Computed values

Within r²SCAN+SOC, TaNb (space group P4/nmm) is found to have a density of states within about 0.4 eV of the Fermi energy of 1.319 states/eV per atom and an energy per atom referenced to the Fd-3m atomic arrangement of -10.52 meV per atom. ilmenite NiTiO3 (space group R-3) (at 4 gigapascals) was studied in DFT (PBEsol) (remark: doubtful), where its electron band mass equals 2.07 mₑ.